DFT results

| formula | system | method | remark | energy barrier for migration along [-101] of the pair formed by Mg on a Cu site and a Cu vacancy [eV] | energy barrier for migration along [1-21] of the pair formed by Mg on a Cu site and a Cu vacancy [eV] | diffusion barrier of the Mg interstitial or interstitialcy along [-101] [eV] | diffusion barrier of the Mg interstitial or interstitialcy along [1-21] [eV] |
|---|---|---|---|---|---|---|---|
| Mg diffusion along the coincidence interface of Cu(111) with N-terminated wurtzite AlN(000-1) | commensurate 13:9 interface supercell, rotated 13.9°, AlN strained -2.2%/-2.2% | DFT (r2SCAN) | this method missed its lab check; an idealized interface; the cell's two interfaces act on each other across the thin layer | 1.66 | 1.66 | 1.29 | 1.29 |